Calculated properties

BEEF-vdW gives LaYSbBi in R3m ([112̄0] axis strained uniaxially by +2%) an electronic DOS in a window of about ±0.2 eV centered on the Fermi energy of 0.147 states/eV per atom.